Computed values

1. MnP-type vanadium monosulfide, under uniaxial strain of -1.6% in the [100] direction: SevenNet-l3i5 (machine-learned potential) strain energy Es 1.484 meV atom⁻¹, uniaxial stress σ (positive in tension) -2.195 GPa
2. CaZn7O12 (Im-3), biaxially strained by +1% in the (001) plane: SevenNet-0 (machine-learned potential) strain energy Es 0.504 meV atom⁻¹, average in-plane stress (tensile positive) 0.728 GPa
3. LaPtPb2Si (I4mm), +2.4% uniaxial strain along [110]: PET-OMAD-S (machine-learned potential) strain energy Es 2.595 meV atom⁻¹, uniaxial stress σ (positive in tension) 1.331 GPa
4. TaRhAu (I4mm), biaxially strained by -1.2% in the (001) plane: PET-OMat-S (machine-learned potential) strain energy Es 5.248 meV atom⁻¹, average in-plane stress (tensile positive) -4.199 GPa
5. RuCo2NiAl4 (P4/mmm), -2.4% biaxial strain in the (100) plane: r2SCAN (remark: doubtful) strain energy Es 15.74 meV atom⁻¹, average in-plane stress (tensile positive) -8.793 GPa
6. Ta11Cr (Cmmm), biaxially strained by +1.6% in the (001) plane: MACE-MPA-0 (machine-learned potential) strain energy Es 5.851 meV atom⁻¹, average in-plane stress (tensile positive) 3.166 GPa
7. FePt2Pd6 (C2/m), +3% [001]/[010] shear strain: PET-OMat-S (machine-learned potential) strain energy Es 3.571 meV atom⁻¹, shearing stress 2.543 GPa
8. GST124 (GeSb2Te4) (R3m), under uniaxial strain of +1.2% in the [11-20] direction: rev-vdW-DF2 strain energy Es 0.733 meV atom⁻¹, uniaxial stress σ (positive in tension) 0.626 GPa
9. rock-salt YN (Fm-3m), -1.5% biaxial strain in the (111) plane, other dimensions held: MACE-MPA-0+D3(BJ) (machine-learned potential) strain energy Es 8.708 meV atom⁻¹, average in-plane stress (tensile positive) -6.652 GPa
10. Mg2BeZn2Te5 (I-4m2), under uniaxial strain of -1.6% in the [110] direction: PBEsol strain energy Es 0.869 meV atom⁻¹, uniaxial stress σ (positive in tension) -0.540 GPa
11. GeSi2 (P-3m1), biaxially strained by -1.2% in the (0001) plane: PBEsol strain energy Es 4.146 meV atom⁻¹, average in-plane stress (tensile positive) -2.632 GPa
12. Sn4Ge2Se3Te3 (P2/m), biaxially strained by -0.5% in the (001) plane: LDA strain energy Es 0.354 meV atom⁻¹, average in-plane stress (tensile positive) -0.437 GPa
13. BaPdF5 (Immm), biaxially strained by -0.5% in the (001) plane: MACE-MPA-0 (machine-learned potential) strain energy Es 0.415 meV atom⁻¹, average in-plane stress (tensile positive) -0.682 GPa
14. Ba2Bi2O5 (Ima2), -1.5% biaxial strain in the (001) plane: r2SCAN strain energy Es 4.096 meV atom⁻¹, average in-plane stress (tensile positive) -2.067 GPa
15. TaMoRuCo4Rh (Amm2), under uniaxial strain of -1.5% in the [100] direction: MACE-MPA-0 (machine-learned potential) strain energy Es 3.254 meV atom⁻¹, uniaxial stress σ (positive in tension) -5.456 GPa
16. Ba6SiGeO2 (I-42m), +3% uniaxial strain along [110], other dimensions held: PET-OMat-S (machine-learned potential) strain energy Es 4.948 meV atom⁻¹, uniaxial stress σ (positive in tension) 1.587 GPa